HSE06@PBE run on BaZrS3 (11-20) in P3m1, no. 156, 8.9 Å film finished: E_vac − E_VBM = 4.95 eV